First-principles data

Crystal; Symmetry; System; Method; Remark; Offset ΔQ of the potential energy curve minima for charge states +1 and 0 [amu^½ Å]; max. atomic displacement, +1/0 [Å]
monoclinic HfO2; P21/c; C-vacancy pair (C_O–v_O), on the O site with 4 Hf neighbours at a mean 2.20 Å and the O site with 3 Hf neighbours at a mean 2.08 Å, net spin 1 μB at charge +1 and 0 μB at charge 0; DFT (r2SCAN); one charge is never the lowest (negative U); 2.94; 0.11